Simulation summary

Calculations on Zn migration by the vacancy mechanism in MoSi2 [I4/mmm] (on Si's site, paired with a vacancy of Si) with optB86b-vdW on r²SCAN geometries (remark: not checked against measurements; may not be converged with the cell's size) yield an E_b(solute–vacancy), with E_b > 0 for attraction of -0.40 eV.